First-principles data

formula & symmetry & theory & calculated energy band gap [eV] & experiment \\
\hline
Ni2B & Fddd & r2SCAN & 0.0 & Ni2B (I4/mcm): band gap = 0 eV (metallic, no gap) \\